Calculations on SiH₂Cl₂ adsorbed on the Si-terminated Mo₃Si(110) surface pre-covered by 17.0 O nm⁻² (slab area 1.35 × 10⁻¹⁴ cm² per cell) with RPBE//rev-vdW-DF2 (remark: the same calculation in rev-vdW-DF2 missed its lab check on clean surfaces; the surface itself rearranges; the layer rearranges into a lower form than its reference; it may split as it lands; the search may have missed a lower arrangement of the layer; may include a further rebuilding of the surface) yield an adsorption energy E_ads (negative = bound) of 0.14 eV.
Calculations on the band of the scissor of NH2 bonded to N and Rh (one mode per cell) at the reacting site after the step N2H4 → NHNH2* + H* (N2H4 dissociates at a bond to H) on bare Rh(111) (1.0 nm² cell) with r2SCAN+rVV10 (remark: not checked against measurements; the product may have lower forms) yield an IR intensity per cell from the dynamic dipole normal to the surface of 18 km/mol.
Calculations on a substitutional Re impurity at the Zn site in ZnO (zinc monoxide) (charge +2, spin 3/2, about Cs symmetry, nucleus: Re with 5 O at 1.92 to 2.09 Å, part of the defect and with the most spin) with DD-PBE0 on HSE06 geometries (remark: transition-metal guests' couplings missed their lab check; the orbital term is left out, and may be large) yield an anisotropic ¹⁸⁷Re hyperfine constant b (A∥ = a + 2b) of -17.3 MHz.
With HSE06 on r2SCAN geometries, we obtain for an O atom (bonded to 1 In and 2 Ga; 3.32 Å from the defect) at interstitial H (charge -1; as a hydroxyl; nearest metals Ga at 2.6 Å, In at 2.7 Å, In at 2.7 Å, In at 2.8 Å and Ga at 3.0 Å) in amorphous In-Ga oxide (In:Ga = 2:1) (remark: such values missed their lab check; a learned potential made the glass; it may ionize in a larger cell; metals trap two of the electrons, and in HSE06 such forms are almost never as stable as charge +1) an oxygen-17 quadrupolar coupling C_Q of 6.17 MHz.
Calculations on the polar Pca2₁ phase of HfO₂ with 6.25 cat.% Gd and compensating vacancies on 1.56% of O sites (-1% biaxially strained (111) film, disorder represented by a single Hf₃₀Gd₂O₆₃ SQS, concerted polarization flip, polar and spacer layers exchanging roles) with r2SCAN+rVV10 yield an anion switching displacement relative to the cations (mean) of 0.557 Å and an average dynamical charge per anion along the switching path of -1.95 e.
With r2SCAN+rVV10 on rescaled rev-vdW-DF2 geometries, we obtain for N/Mo(100) (most favorable site, 1.3 N atoms nm⁻²) (remark: the same calculation in rev-vdW-DF2 missed its lab check on pure metals; run without spin, though it may be magnetic) a binding energy of N to the surface with respect to gaseous NH₃ minus 3/2 H₂ (negative when exothermic) of -1.48 eV.
With LAK on r2SCAN geometries, we obtain for an O atom (of a hydroxyl; neighbours Ga at 1.98 Å (which has 4 O), Zn at 2.05 Å (4 O), In at 2.23 Å (6 O); H at 1.023 Å; 1.02 Å from the defect) at interstitial H (charge +1; as a hydroxyl; nearest metals Zn at 2.4 Å, Ga at 2.5 Å, In at 2.6 Å, In at 2.8 Å and In at 2.9 Å) in In-Ga-Zn oxide (amorphous, 4:1:1 metal atomic ratio) (remark: such values missed their lab check; a learned potential made the glass) an oxygen-17 quadrupolar coupling C_Q of -3.28 MHz and an electric field gradient asymmetry parameter of 0.42.
With HSE06 on r2SCAN+rVV10 geometries, we obtain for wurtzite AlN with 16.7% Zn and 16.7% Hf on the cation sublattice ((0001) film, -1% biaxial strain, one Al₃₂Zn₈Hf₈N₄₈ SQS, lowest-barrier unconstrained switching path found, 48 f.u.) (remark: not checked against measurements) a switching barrier Eb of 73.9 meV per formula unit.